ordered SrTe<sub>1.5</sub>Se<sub>0.5</sub> in P1; r2SCAN+D3(BJ) (remark: doubtful: it includes the strain energy of another functional's geometry); SrSe<sub>2</sub>–SrTe<sub>2</sub> mixing energy (C2/c endmembers as reference) 22.13 meV per atom